| Crystal | Case | Theory | Remark | Result |
|---|---|---|---|---|
| aqueous-phase association [TeO(OH)2(H2O)] + C2H4O2 ⇌ [Te(C2H3O2)(OH)3(H2O)] | ligand, in any protonation state: acetate | LC-ωPBE-D3(BJ)/SMD//B3LYP-D4 with no outer waters | not checked against measurements, and ωB97M-V/SMD's mean absolute error on binding constants is 9.3 log units | logarithmic equilibrium constant log K at 25 °C 0.7 |
| ligand exchange [Pt(OH)4(H2O)2] + NO3⁻ + H⁺ → [Pt(NO3)(OH)3(H2O)2] + H2O in water | ligand, in any protonation state: nitrate | PBE0-D3(BJ)/SMD//B3LYP-D4 with no outer waters and a literature proton hydration energy | not checked against measurements, and ωB97M-V/SMD's mean absolute error on binding constants is 9.3 log units | logarithmic equilibrium constant log K at 25 °C 5.3 |
| ligand-exchange equilibrium [Sb(OH)6]⁻ + C2H4O2 ⇌ [Sb(C2H3O2)(OH)5]⁻ + H2O in water | ligand, in any protonation state: acetate | ωB97M-V/SMD//B3LYP-D4 with no outer waters | not checked against measurements, and ωB97M-V/SMD's mean absolute error on binding constants is 9.3 log units | logarithmic equilibrium constant log K at 25 °C 0.6; standard Gibbs free energy change for the reaction at 25 °C -3.3 kJ/mol |
| ligand-exchange equilibrium [Hf(OH)2(H2O)6]²⁺ + C2H5NO2 ⇌ [Hf(C2H4NO2)(OH)(H2O)4]²⁺ + 3 H2O in water | ligand, in any protonation state: acetohydroxamate | r2SCAN-D4/SMD//B3LYP-D4 with no outer waters | not checked against measurements, and ωB97M-V/SMD's mean absolute error on binding constants is 9.3 log units | logarithmic equilibrium constant log K at 25 °C 11.6 |